Simulation summary

## Y2SiCl2 (space group P63mc), temperature: 600, bands: hse06
Boltzmann transport at a constant relaxation time (r²SCAN's bands fitted to HSE06's, with spin-orbit coupling) results
undoped Seebeck coefficient at 600 K: -230 μV/K